pristine GaAs(001) c(4×4)β, neutral S atom on As's site, 1.28 nm² cell by RPBE//r2SCAN+rVV10 (remark: r2SCAN+rVV10 missed its lab check; includes a rearrangement of the surface; may include the trapping of the dopant's carrier) => segregation energy from the eighth atomic layer to the second atomic layer (a fourfold site next to two anions) (negative if favourable) -0.05 eV, segregation energy from the eighth atomic layer to the second atomic layer (a threefold site next to one anion) (negative if favourable) -0.51 eV